Relaxed structures from a DFT study of amorphous Ta45C30N25; melt-quenched

They can include metastable forms, forms that only their symmetry keeps from distorting, and reference structures, such as a clean host or a free molecule. Many lattices were held, and may come from another functional. Learned potentials proposed many of the starting structures, and made any amorphous part.

A cell of the glass (42 C, 35 N and 63 Ta atoms), relaxed in PBEsol with its volume free:
140
Lattice="11.8513 0 0 0 11.8513 0 0 0 11.8513" pbc="T T T"
C 7.841 0.695 0.078
Ta 1.325 0.762 0.149
Ta 11.818 3.269 0.108
C 3.503 0.59 0.476
Ta 9.479 5.263 0.501
N 5.282 2.531 0.567
Ta 1.08 9.708 0.681
Ta 5.715 0.316 0.77
C 10.992 1.378 0.816
N 7.987 3.58 0.844
C 3.205 9.395 0.826
C 11.767 5.246 1.008
N 5.747 5.268 0.959
C 7.512 8.733 0.959
Ta 5.409 9.306 0.984
C 1.731 2.702 1.119
Ta 9.589 8.575 1.267
C 2.595 6.484 1.609
Ta 7.092 6.686 1.682
Ta 0.56 7.172 1.668
Ta 3.578 2.27 1.819
Ta 9.312 2.349 1.772
Ta 10.816 11.291 1.78
N 11.44 9.092 2.04
Ta 1.8 4.533 2.105
C 0.999 11.504 2.056
Ta 6.276 3.61 2.152
Ta 3.089 11.186 2.284
Ta 4.418 5.806 2.44
C 5.891 10.872 2.407
C 8.8 5.591 2.522
N 5.283 7.861 2.662
Ta 3.11 8.365 2.702
Ta 0.54 1.776 2.834
N 8.222 1.195 2.942
Ta 10.828 4.759 2.947
C 3.799 3.93 3.181
C 7.694 4.854 3.219
C 6.394 5.509 3.429
C 2.847 1.174 3.476
C 10.455 2.739 3.528
N 8.791 8.462 3.544
Ta 6.846 9.271 3.49
N 1.293 7.762 3.576
N 10.505 10.897 3.745
Ta 0.473 9.73 3.829
Ta 6.5 0.509 3.899
C 1.048 3.919 3.919
C 3.971 0.3 4.029
N 6.181 2.55 3.995
Ta 9.727 0.879 4.266
C 2.468 10.072 4.261
Ta 8.733 6.55 4.376
N 7.955 11.035 4.61
Ta 11.732 6.865 4.739
Ta 4.241 2.265 4.758
Ta 5.49 7.061 4.813
N 0.117 1.089 4.882
Ta 9.472 9.627 4.936
Ta 3.087 5.004 5.013
Ta 6.546 4.151 5.197
C 10.316 5.047 5.17
Ta 4.363 10.358 5.182
Ta 2.041 0.313 5.32
Ta 11.593 3.218 5.26
Ta 2.493 7.885 5.349
C 11.384 8.816 5.536
C 6.084 8.962 5.576
N 1.401 6.024 5.774
C 5.628 0.432 5.852
C 7.107 6.156 5.912
C 4.755 3.982 6.105
C 10.317 6.118 6.128
N 9.51 1.416 6.152
C 3.94 6.588 6.192
N 2.977 1.826 6.29
Ta 7.053 10.642 6.394
N 3.118 9.298 6.657
Ta 11.32 0.679 6.837
N 7.358 3.265 6.872
Ta 8.701 5.14 6.915
C 3.784 4.349 7.041
C 8.642 9.307 6.975
C 5.079 11.674 6.965
Ta 0.855 9.627 7.06
Ta 7.137 7.745 7.213
Ta 10.212 7.907 7.172
N 0.313 2.561 7.269
C 1.44 11.669 7.472
N 10.922 10.616 7.656
Ta 1.167 6.52 7.756
Ta 8.602 2.017 7.865
Ta 3.884 7.796 7.914
Ta 3.389 10.894 7.947
N 9.727 3.755 8.038
N 7.583 0.081 8.09
Ta 2.099 1.771 8.094
Ta 5.624 3.539 8.1
C 3.274 3.79 8.186
N 0.027 8.088 8.375
C 8.752 6.576 8.485
N 5.778 7.399 8.594
Ta 9.146 10.709 8.643
N 10.215 0.862 8.796
N 0.476 5.121 8.997
Ta 11.404 3.373 9.076
Ta 5.836 0.133 9.185
C 2.55 6.841 9.258
Ta 0.076 11.501 9.334
N 3.581 0.515 9.376
N 6.441 4.7 9.357
N 5.685 2.1 9.547
C 3.611 9.302 9.453
Ta 8.56 4.646 9.649
Ta 1.519 8.809 9.72
N 7.855 9.326 9.713
N 8.427 2.505 9.881
Ta 2.388 4.582 9.885
Ta 5.715 8.982 9.891
C 0.553 1.696 10.134
C 1.721 2.581 10.284
Ta 8.673 7.533 10.328
C 10.088 10.795 10.603
Ta 3.919 1.976 10.711
C 10.324 4.221 10.727
Ta 11.733 6.057 10.833
N 1.353 10.722 10.759
Ta 9.698 1.09 10.884
Ta 5.757 5.903 10.867
N 3.883 5.221 10.975
Ta 3.543 10.759 11.028
C 5.741 10.777 11.055
Ta 7.045 2.462 11.286
N 7.757 6.043 11.396
N 5.086 7.735 11.369
Ta 3.057 7.141 11.457
N 0.966 7.804 11.485
Ta 7.909 10.41 11.478
C 10.223 7.265 11.695
C 10.14 10.14 11.849

A cell of the glass (42 C, 35 N and 63 Ta atoms), relaxed in PBEsol with its volume free:
140
Lattice="11.8682 0 0 0 11.8682 0 0 0 11.8682" pbc="T T T"
Ta 10.6 5.528 0.173
Ta 10.372 11.416 0.194
N 0.475 6.578 0.331
C 7.293 2.165 0.447
C 4.301 1.388 0.491
Ta 5.224 3.257 0.488
C 7.162 6.436 0.506
Ta 11.389 8.426 0.51
Ta 6.085 0.389 0.654
C 11.367 3.516 1.105
Ta 6.394 8.309 1.063
N 7.092 10.316 1.129
Ta 9.537 2.251 1.226
Ta 2.83 0.381 1.544
N 8.926 4.446 1.461
N 2.838 6.238 1.544
N 11.232 0.919 1.614
Ta 3.289 8.362 1.599
Ta 2.567 4.149 1.821
C 10.55 6.823 2.006
C 11.77 10.071 1.973
N 3.065 10.335 2.04
C 4.651 4.411 2.255
C 0.545 8.874 2.318
Ta 0.859 6.694 2.42
C 5.865 3.756 2.47
Ta 7.464 5.744 2.614
Ta 7.064 2.025 2.709
N 7.716 7.884 2.748
C 4.954 8.288 2.748
C 8.84 0.83 2.829
Ta 0.427 2.376 2.829
C 5.785 0.349 2.883
Ta 10.343 4.745 2.942
Ta 7.738 10.937 2.913
N 0.624 4.652 2.979
Ta 10.583 11.551 3.172
C 1.697 0.52 3.284
Ta 4.708 10.387 3.336
N 2.379 3.019 3.542
Ta 4.135 6.236 3.47
C 2.525 7.89 3.534
Ta 9.616 7.87 3.49
N 9.426 9.946 3.523
Ta 1.617 10.196 3.617
N 8.927 5.983 4.041
C 0.623 0.41 4.202
Ta 6.366 8.062 4.241
C 6.204 5.944 4.256
C 2.005 6.893 4.38
Ta 9.397 2.096 4.521
N 6.582 10.332 4.525
Ta 5.899 3.89 4.674
Ta 1.922 4.673 4.716
N 7.257 2.174 4.888
C 10.166 3.914 4.919
N 3.473 10.487 4.851
Ta 5.785 0.738 5.013
Ta 2.417 1.684 5.037
N 4.443 2.159 5.129
C 4.043 4.902 5.135
N 10.442 7.783 5.38
N 1.184 9.299 5.439
Ta 3.171 8.508 5.559
Ta 9.862 5.812 5.897
N 0.26 5.42 6.038
Ta 11.404 0.597 6.07
Ta 0.536 7.399 6.056
N 9.28 1.158 6.308
C 7.067 7.765 6.293
C 1.929 3.348 6.405
Ta 5.622 6.049 6.382
Ta 11.568 3.495 6.512
Ta 6.355 9.994 6.47
C 1.8 0.138 6.81
C 6.463 4.177 6.837
C 8.108 6.887 6.849
Ta 4.094 3.429 6.859
C 10.594 10.707 6.866
Ta 7.751 2.515 6.965
C 4.557 9.012 7.011
C 5.485 11.859 6.974
Ta 9.749 8.72 7.093
N 2.28 7.316 7.188
Ta 0.724 10.154 7.264
Ta 3.537 10.928 7.496
Ta 1.847 5.219 7.596
N 8.032 9.899 7.561
N 11.549 1.879 7.728
C 3.939 5.273 7.717
C 9.212 3.644 7.818
C 10.163 4.705 7.83
Ta 8.892 11.663 7.779
Ta 1.867 1.887 7.941
C 11.587 8.276 7.997
Ta 7.806 5.281 8.3
Ta 4.008 7.271 8.295
C 5.199 9.186 8.275
N 7.457 1.294 8.533
N 2.349 9.565 8.523
N 6.059 6.486 8.599
Ta 7.276 8.18 8.56
C 3.946 2.371 8.739
Ta 5.43 0.839 8.829
Ta 10.657 6.407 8.994
Ta 1.362 7.888 9.11
N 9.346 8.146 9.11
Ta 11.193 0.688 9.346
N 0.422 10.959 9.286
N 0.894 5.942 9.491
N 3.762 11.586 9.588
Ta 4.066 4.346 9.723
Ta 10.776 9.59 9.787
N 1.165 1.785 9.864
Ta 9.966 3.525 9.888
C 9.44 11.321 9.885
Ta 0.993 3.95 9.985
N 3.713 6.416 10.226
Ta 5.145 9.89 10.209
C 9.146 5.435 10.277
Ta 2.243 10.466 10.41
Ta 8.168 1.181 10.503
C 6.376 11.623 10.502
Ta 3.114 1.711 10.634
C 6.891 8.525 10.642
Ta 5.746 6.629 10.676
N 5.819 4.461 10.762
N 0.654 8.87 10.79
Ta 8.748 7.452 11.02
C 10.184 1.64 11.097
Ta 7.915 10.281 11.124
C 3.46 9.082 11.299
Ta 2.222 5.942 11.433
C 2.84 3.861 11.484
C 11.697 3.824 11.634
Ta 7.757 4.52 11.654
C 4.606 8.333 11.681
N 9.668 9.299 11.738
N 1.784 0.151 11.788
Ta 0.349 1.747 11.834

A cell of the glass (42 C, 35 N and 63 Ta atoms), relaxed in PBEsol with its volume free:
140
Lattice="11.7953 0 0 0 11.7953 0 0 0 11.7953" pbc="T T T"
Ta 9.093 7.236 0.067
Ta 6.068 6.681 0.31
Ta 0.296 7.979 0.338
Ta 2.107 10.448 0.251
N 0.334 0.572 0.356
C 4.023 5.813 0.357
Ta 4.728 11.738 0.485
N 5.384 1.987 0.59
Ta 9.915 9.854 0.702
Ta 10.44 2.175 0.757
N 4.017 9.674 0.839
C 0.429 3.412 0.929
Ta 2.264 4.594 0.937
Ta 7.316 2.85 1.094
C 6.42 4.756 1.198
Ta 11.147 5.252 1.151
Ta 3.241 7.591 1.227
C 6.474 10.632 1.258
C 9.284 3.861 1.355
C 1.275 6.402 1.395
N 0.348 9.775 1.386
N 10.422 7.808 1.531
N 7.681 7.234 1.562
Ta 8.014 0.067 2.002
Ta 4.058 2.243 2.197
C 3.533 0.175 2.282
Ta 8.144 5.391 2.303
Ta 0.274 11.685 2.277
Ta 4.76 5.163 2.448
C 5.13 7.235 2.371
Ta 7.343 9.103 2.384
C 2.306 11.176 2.424
N 9.103 10.296 2.603
N 2.886 3.902 2.72
C 11.048 1.58 2.937
N 7.459 1.853 2.902
Ta 4.975 10.396 2.889
N 2.682 7.897 3.187
Ta 0.56 3.292 3.278
C 10.992 5.206 3.264
N 5.526 8.292 3.277
Ta 10.352 8.822 3.306
Ta 1.284 9.349 3.451
Ta 1.443 6.25 3.637
Ta 9.313 2.42 3.757
C 6.862 10.805 3.813
C 4.41 1.938 4.24
Ta 6.315 2.96 4.201
C 10.463 4.203 4.157
C 11.325 10.575 4.205
Ta 2.793 0.488 4.262
N 7.975 5.902 4.297
C 0.027 7.641 4.321
N 5.306 4.747 4.535
Ta 6.019 6.707 4.579
N 1.532 2.148 4.737
Ta 3.763 8.568 4.731
Ta 3.248 3.882 4.831
N 1.292 4.587 4.766
Ta 10.024 6.34 4.817
N 4.147 10.662 4.767
Ta 8.753 10.761 4.771
Ta 11.633 0.703 4.941
N 9.581 0.854 5.172
C 9.324 8.68 5.208
C 8.186 3.292 5.417
Ta 5.801 11.724 5.496
C 3.058 6.075 5.555
C 1.881 9.186 5.573
C 0.121 7.013 5.65
N 6.388 1.788 5.855
Ta 11.387 9.089 5.901
C 4.171 6.929 5.998
N 1.698 0.053 6.148
Ta 10.121 3.712 6.335
Ta 7.511 5.083 6.282
C 6.861 7.295 6.413
C 7.582 10.953 6.565
Ta 8.25 1.43 6.654
Ta 1.1 5.455 6.678
Ta 3.39 10.503 6.74
Ta 1.886 2.059 6.79
N 9.45 5.566 6.76
C 1.674 9.131 6.942
C 3.506 3.26 7.004
C 0.318 3.467 7.023
Ta 8.126 8.89 6.96
C 4.546 0.364 7.31
Ta 4.157 5.21 7.313
N 6.075 4.298 7.491
Ta 5.414 2.222 7.628
C 7.137 6.949 7.777
Ta 5.119 8.003 7.774
C 0.477 9.294 7.782
N 9.578 2.465 7.859
Ta 0.783 11.54 8.078
N 11.514 6.279 8.216
Ta 6.201 10.949 8.285
N 2.372 5.469 8.414
C 7.166 1.301 8.502
N 9.352 8.324 8.481
C 4.254 9.835 8.584
Ta 9.423 6.232 8.709
Ta 11.517 2.46 8.77
N 10.773 0.377 8.855
C 1.771 1.549 8.944
Ta 2.267 9.182 9.048
Ta 2.861 3.449 9.231
Ta 6.391 5.488 9.238
Ta 11.254 8.192 9.2
Ta 3.596 0.161 9.416
N 4.548 2.155 9.526
Ta 9.071 1.267 9.558
N 4.498 4.73 9.558
Ta 7.456 8.197 9.682
Ta 0.686 5.573 9.789
N 0.861 3.631 10.034
C 5.485 7.373 9.965
C 1.489 10.833 9.955
Ta 3.533 6.463 10.104
C 1.508 7.526 10.253
C 5.495 11.282 10.332
Ta 6.308 1.513 10.382
N 10.09 2.797 10.441
C 7.873 6.242 10.492
Ta 11.268 11.364 10.646
N 7.024 3.541 10.662
Ta 4.694 9.227 10.65
N 11.106 9.36 10.812
Ta 8.898 4.363 10.934
C 10.702 6.194 10.881
C 2.423 8.325 11.107
N 8.521 9.086 11.206
Ta 7.421 10.764 11.197
Ta 1.481 2.027 11.278
N 2.951 0.509 11.42
N 3.074 3.238 11.417
Ta 5.018 3.961 11.467
C 9.327 0.158 11.71
C 8.134 1.063 11.699
